Computed values

formula & functional & result \\
\hline
In for Si in plane 3 (site 2, with 4 Si as neighbours) at a contact of amorphous Ti0.50Si0.50 on Si, sample 1 & r²SCAN (VASP, relaxed, k points: 4, spin orbit: False) & energy of segregation from the bulk -0.38 eV; change in electron Schottky barrier height 0.360 eV; ΔV (doped − undoped) 6.12 Å³ \\
Ga_Si in the film at the a-Ti0.50Si0.50/Si interface (sample 8, site 13, neighbors: 6 Ti, 1 Si) & HSE06 + SOC & energy of segregation from the bulk -0.89 eV; change in electron Schottky barrier height 0.05 eV \\
phosphorus impurity occupying silicon site 1 in plane 3, surrounded by 4 Si, at an amorphous Ti0.33Si0.67 contact on silicon (sample 3) & HSE06 + SOC & energy of segregation from the bulk -0.64 eV; change in electron Schottky barrier height -0.790 eV \\
Sn for Si in plane 4 (site 2, with 4 Si as neighbours) at a contact of amorphous Ti0.33(Si,Ge)0.67 on Si0.5Ge0.5, sample 3 & r²SCAN (VASP, relaxed) & energy of segregation from the bulk 0.11 eV; change in electron Schottky barrier height -0.025 eV; ΔV (doped − undoped) 7.59 Å³ \\
As for Si in the film (site 11, with 4 Ti and 3 Si as neighbours) at a contact of amorphous Ti0.50Si0.50 on Si, wide sample 5 & HSE06 (our DFT code, unrelaxed) & energy of segregation from the bulk -0.38 eV; change in electron Schottky barrier height -0.015 eV \\
S_Ge in the film at the a-Ti0.50Ge0.50/Ge interface (sample 2, site 7, neighbors: 4 Ti, 1 Ge) & r²SCAN (VASP, relaxed, k points: 4) & energy of segregation from the bulk -3.20 eV; change in electron Schottky barrier height -0.011 eV; ΔV (doped − undoped) -1.07 Å³ \\
substitutional Se on Si site 3 (4 Si neighbours) in plane 3 of the a-Ti0.50(Si,Ge)0.50/Si0.5Ge0.5 interface (wide sample 6) & HSE06 + SOC & energy of segregation from the bulk -0.88 eV; change in electron Schottky barrier height -0.460 eV \\
Sb for Si in plane 2 (site 1, with 4 Si as neighbours) at a contact of amorphous Pt0.50Si0.50 on Si, sample 4 & r²SCAN (VASP, relaxed, cells: 2, spin orbit: False) & energy of segregation from the bulk -1.10 eV; change in electron Schottky barrier height -0.380 eV; ΔV (doped − undoped) 8.61 Å³ \\
Sb_Si in the film at the a-Ti0.50Si0.50/Si interface (sample 1, site 8, neighbors: 7 Ti, 1 Si) & HSE06 + SOC & energy of segregation from the bulk -0.12 eV; change in electron Schottky barrier height -0.022 eV \\
selenium impurity occupying silicon site 1 in plane 1, surrounded by 4 Si, at an amorphous Ni0.50Si0.50 contact on silicon (sample 3) & HSE06 (VASP, unrelaxed) & energy of segregation from the bulk -1.65 eV; change in electron Schottky barrier height -1.006 eV \\
phosphorus impurity occupying silicon site 1 in plane 2, surrounded by 4 Si, at an amorphous Ni0.50Si0.50 contact on silicon (sample 3) & r²SCAN (our DFT code, unrelaxed, k points: 4) & energy of segregation from the bulk -0.92 eV; change in electron Schottky barrier height -0.630 eV \\
Sb for Si in plane 1 (site 3, with 4 Co and 2 Si as neighbours) at a contact of amorphous Co0.50Si0.50 on Si, sample 2 & HSE06 (our DFT code, unrelaxed, k points: 2, spin orbit: False) & energy of segregation from the bulk -1.25 eV; change in electron Schottky barrier height -0.230 eV \\